Computed values

| formula | space group | case | method | remark | result |
|---|---|---|---|---|---|
| BaPb26Se27 | Fm-3m | - | HSEsol | - | formation energy -0.66 eV/atom |
| La4Be2Al2O11 | C2 | - | r2SCAN | - | calculated least direct gap 4.51 eV |
| Cs6NaPb5Br18 | P-1 | (010) facet | r2SCAN+rVV10 | perhaps lowered by a distortion | surface energy 0.23 J/m2 |
| Na5Li(C2O4)3 | P1 | - | r2SCAN+rVV10 | - | formation energy -1.68 eV/atom |
| Sr2Fe4GeAs3 | Pmn21 | (131) facet | r2SCAN | - | surface energy 0.71 J/m2 |
| Ti2Co3Ni3 | Pmmm | (112) facet, slab: large | r2SCAN | - | adsorption energy of H by r2SCAN -0.84 eV; adsorption energy of N by r2SCAN -1.11 eV; adsorption energy of H less that of N by r2SCAN 0.27 eV |
| TeO2 | P3221 | - | r2SCAN+rVV10 | - | magnetic moment 0.00 μB/atom |
| SrLa5ZnW2O13Cl5 | P-1 | (100) facet | r2SCAN | - | adsorption energy of whole H2 in r2SCAN -0.12 eV |